Computed values

Compound  Symmetry  Case  Theory  Remark  ⁹¹Zr principal hyperfine coupling constant of smallest magnitude [MHz]  ⁹¹Zr hyperfine interaction tensor eigenvalue of second-largest magnitude [MHz]  ⁹¹Zr principal hyperfine coupling constant of largest magnitude [MHz]
ordered Hf<sub>0.5</sub>Zr<sub>0.5</sub>O<sub>2</sub>  No. 7  W–Mg complex (W<sub>Hf</sub>–Mg<sub>Hf</sub>), polar orthorhombic phase, Hf and Zr in alternate (001) planes, charge -1, spin 1/2, about C1 symmetry, nucleus: Zr with 7 O at 2.02 to 2.26 Å, 3.44 Å from the atom with the most spin  hybrid DFT (HSE06)  hardly checked against measurements for such a metal; the isotropic part is numerically unsure by about 3 MHz; the isotropic part lacks core polarization  -13.3  -14.4  -15.4
monoclinic zirconium oxide  No. 14  vacancy–Nb complex (V<sub>O</sub>–Nb<sub>Zr</sub>), charge -1, spin 1, on the O site with 4 Zr at a mean 2.21 Å, about C1 symmetry, nucleus: Zr with 7 O at 2.05 to 2.29 Å, 3.43 Å from the atom with the most spin  hybrid DFT (HSE06)  hardly checked against measurements for such a metal; the isotropic part is numerically unsure by about 3 MHz; the isotropic part lacks core polarization  -4.20  -4.72  -5.07